Formula; Symmetry; System; Functional; Remark; Energy of substitution [eV]
monoclinic Y2TaNbO8; C2; yttrium-site zirconium (Zr_Y) (site 2 of 2), on 1 of 4 sublattice sites; rSCAN; doubtful: it includes the strain energy of another functional's geometry; 1.87
rhombohedral CdSnP2; R3m; cadmium-site antimony (Sb_Cd), on 1 of 7 sublattice sites; r2SCAN; doubtful: it includes the strain energy of another functional's geometry; 1.31
hexagonal Zr3Ti2Si3; P63/mcm; zirconium-site hafnium (Hf_Zr), on 1 of 12 sublattice sites; PBE; -; 0.10
orthorhombic Sc3InN4; Cmmm; indium-site mercury (Hg_In), on 1 of 4 sublattice sites; PBE; doubtful: it includes the strain energy of another functional's geometry; 3.10